Simulation summary

| Formula | Symmetry | Method | Remark | Energy of mixing ΔE$_{mix}$ (reference states: Zr$_{2}$TaNbGe$_{2}$ and Zr$_{2}$TaVGe$_{2}$, both in space group Immm) [meV per atom] |
|---|---|---|---|---|
| monoclinic Ge4 Nb1 Ta2 V1 Zr4 | C2/m, no. 12 | MS-PBEl | doubtful: it includes the strain energy of another functional's geometry | 6.673 |